WMoS3Te, free-standing 2D crystal
functional: DFT (PBEsol)
remark: doubtful
ionization energy: 5.95 eV

BiSb3Se3Te3, free-standing 2D crystal, in-plane uniaxial ε = +3%, ⊥ shortest lattice translation
functional: DFT (PBEsol)
remark: doubtful
ionization energy: 5.51 eV

Ge2PBr, free-standing 2D crystal, -2% equibiaxial in-plane strain
functional: HSEsol
ionization energy: 5.49 eV

In2TeSe, sheet
functional: DFT (PBE)
remark: doubtful
ionization energy: 5.43 eV

Hf2Se3S, sheet, -1.6% uniaxial strain along a shortest lattice vector
functional: DFT (PBEsol)
ionization energy: 5.44 eV

W2S3Se, free-standing 2D crystal, uniaxially strained by +4% along a shortest lattice vector
functional: r2SCAN meta-GGA
remark: doubtful
ionization energy: 5.48 eV

InS (indium monosulfide), free-standing 2D crystal
functional: DFT (PBEsol)
ionization energy: 6.40 eV

SnSSe, free-standing 2D crystal, +1.6% equibiaxial in-plane strain
functional: HSE06 hybrid DFT
remark: doubtful
ionization energy: 7.02 eV

InGaS2 (indium gallium sulfide), free-standing 2D crystal
functional: PBE0@PBE
ionization energy: 7.19 eV

GePH6F, free-standing 2D crystal
functional: PBE0@PBE
remark: doubtful
ionization energy: 8.62 eV

In2SeS, free-standing 2D crystal, +2.4% equibiaxial in-plane strain
functional: DFT (PBE)
remark: doubtful
ionization energy: 6.27 eV

WMoO6 (tungsten molybdenum oxide), free-standing 2D crystal
functional: r2SCAN meta-GGA
remark: doubtful
ionization energy: 9.18 eV

WMoSe3Te, sheet
functional: r2SCAN meta-GGA
remark: doubtful
ionization energy: 5.51 eV

WMoSe4 (tungsten molybdenum selenide), free-standing 2D crystal, +4.5% equibiaxial in-plane strain
functional: DFT-LDA
ionization energy: 5.57 eV

TiSn3S8 (titanium tin sulfide), free-standing 2D crystal, lattice parameters set to ZrSn3S8 values
functional: DFT (PBE)
ionization energy: 6.54 eV

HfSTe, free-standing 2D crystal, +0.5% equibiaxial in-plane strain
functional: DFT (PBE)
remark: doubtful
ionization energy: 4.77 eV